Crystal, Space group, Case, Method, Remark, Result
O vacancy in the vicinity of the a-SiO₂/a-Al₂O₃ interface, -, "0.1 Å into the amorphous SiO2 from interface 2, at a site bonded to 1 Al + 1 Si", HSE, one site in one model; a metastable level; a nearby site is lower; a lower state of another sort isn't counted; includes a wider rearrangement of the stack; not converged with the cell's size; this method missed its lab check; includes rebonding, "vertical CTL (+2 → +1) referenced to the VBM of a-Al₂O₃ 5.22 eV; E(q = +1, geometry of q = +2) − E(q = +1, relaxed geometry) 3.24 eV; vertical CTL (+1 → +2) referenced to the VBM of a-Al₂O₃ -0.22 eV; E(q = +2, geometry of q = +1) − E(q = +2, relaxed geometry) 2.20 eV; ΔQ between the relaxed geometries of charge states +2 and +1 13.1 amu^½ Å"
anatase titanium(IV) oxide, I4₁/amd, "magnesium substitutional on titanium (MgTi), charge 0, atom: Mg with 6 O at 1.94 to 2.51 Å, part of the defect", r²SCAN, "metastable, as the same atoms form a lower defect", ground-state Bader charge of Mg 1.69 e
bare Al(111), -, "surface Al atom (bonded to 9 Al, and to Al of the adsorbate; 0.1 Å above the adsorbate-free surface's top heavy atom) beside intact adsorbed AlCl3, coverage 0.91 per nm²", r²SCAN on r²SCAN+rVV10 geometries, -, Bader charge on Al in the ground state 0.25 e; q_Bader(Al) with the core hole (hole charge included) -1.66 e
otherwise H-passivated Ge(001)-(2×1) surface, -, "band of the antisymmetric deformation of SiH3 bonded to Ge (4 modes per cell) at the reacting site after the step Si2H6(g) → SiH3* + SiH3* (at the two atoms of one dimer (bare Ge and bare Ge)), 2.6 nm² cell", r²SCAN+rVV10, "not checked against measurements; this method's intensities are noisy on Si and Ge, and weak ones by twofold or more; the product may have lower forms", surface-normal component of the infrared intensity per cell 9.6 km/mol
SiO2 on Si0.75Ge0.25(001) strained to Si, -, Si atom (bonded to 3 O at 1.64 Å and 1 Ge at 2.46 Å; 1.4 Å into the amorphous SiO2 from the interface) in a stack, r²SCAN ΔSCF on HSE06 geometries, atoms' shifts narrowly missed their lab check; one small model of the interface; the alloy is an ordered stand-in; the frozen core made Si's shifts 12% too large in test molecules; includes this model's interface dipole, Si 2p binding energy shift relative to the average inside the Si₀.₇₅Ge₀.₂₅ layer 3.14 eV
amorphous Al₂O₃ film surface with an areal OH density of 7.2/nm², -, "tetrakis(dimethylamido)hafnium adsorbed on a full inhibitor layer of acetic acid (bound by AcOH + OH* → C2H3O2* + H2O; 5.4 per nm²), 1.11 nm² cell, gas at 10 Pa", transition-state theory on r²SCAN+rVV10, not checked against measurements; one patch of a glass that a learned potential made; the reference layer relaxed to a lower form; the slab has a lower form; with estimated vibrations, "common logarithm of the fraction of sites occupied by the intact molecule at equilibrium at 250 °C, disregarding reactions -9.6"
Co₂YSi₂, I4/mmm, -, r²SCAN + Boltzmann transport, this method missed its lab check, "λ_a at 295 K, electron mean free path from (ρλ)_a/ρ_ph,a 11.2 nm; electron mean free path λ along c at 295 K, from the ρλ product and the phonon-limited resistivity 13.8 nm; current-weighted average electronic mean free path in the a direction at 295 K 12.6 nm; current-weighted electron mean free path along the c axis at 295 K 14.4 nm"
gaseous ZrCl(OH)3⁻, -, "doublet, anion of: chlorotrihydroxozirconium", ωB97X-D3(BJ), the ion is at best metastable, ρ_spin per OH ligand (Hirshfeld) 0.02